Computed values

SrPdH2 (space group R-3m) | vdW-DF-cx | harmonic average of the effective mass of holes over crystal directions: 0.345 mₑ | Hill-averaged shear modulus G_H: 13.27 GPa | polycrystalline Young's modulus (Hill): 35.93 GPa | elastic stiffness c11: 69.60 GPa | elastic stiffness c12: 30.45 GPa